Simulation summary

| Formula | Space group | Case | Theory | Result |
|---|---|---|---|---|
| Sc2CS | P3m1 | biaxial ε∥ = -1.5%, (0001) plane | DFT-PBE | a 3.746 Å; c-axis lattice parameter 6.497 Å; mass per unit volume 2.818 g/cm3; average nearest-neighbour interatomic distance 2.204 Å; minimum first-shell distance around C 2.051 Å; first-shell C bond distance (max.) 2.242 Å |
| TaSnO4 | Cmmm | at 3 GPa | DFT-PBEsol | a 6.764 Å; b-axis lattice constant 6.884 Å; c-axis lattice parameter 3.093 Å; mass per unit volume 8.386 g/cm3; average nearest-neighbour interatomic distance 2.027 Å; average distance from the Ta site to its 6 nearest neighbors 2.036 Å |